DFT results

With DFT (PBEsol), we obtain for the (100) surface of ScAsS (space group P4/nmm) (7.3 Å film) a calculated band gap of 0.68 eV.

With DFT (r2SCAN), we obtain for BaSr₈MgLa₂ (space group Imm2) a calculated band gap of 0.00 eV.

Calculations on Mg3ZnO4 (space group P4/nmm) with DFT (PBEsol) yield a calculated band gap of 2.54 eV.

With DFT (PBEsol), we obtain for a (100)-oriented Ga₂Al₃As₃Sb₂ surface (space group Imm2) (film thickness 6.2 Å) a calculated band gap of 0.00 eV.

Calculations on a thin film exposing the (110) face of PtAl (approximately 9 Å thick) with optB88-vdW yield a calculated band gap of 0.00 eV.

Calculations on a (001)-oriented ZrTaSi surface (space group I4/mmm) (film thickness 14.6 Å) with hybrid DFT (HSE06) yield a calculated band gap of 0.00 eV.

With sX-LDA, we obtain for an ultrathin sheet of MoSTe (space group Pmmn) (2 layers thick) a calculated band gap of 1.26 eV.

With PBEsol+SOC, we obtain for Cs2MgMnF6 (space group P4/mmm) a calculated band gap of 2.26 eV.